At the DFT (r2SCAN) level, O interstitial in the interfacial region of amorphous Al2O3 on the (-201) surface of β-Ga2O3 (0.7 Å into the β-Ga2O3 from interface 1, bonded to 1 Al + 1 Ga + 1 O at charge +1, bonded to 3 Al at charge -2) (remark: one site in one model; the defect moves or rebonds away from this site; its depth differs with its charge; the same calculation in HSE06 missed its lab check) shows a transition level above valence band of β-Ga2O3 (0/-2) of 2.14 eV.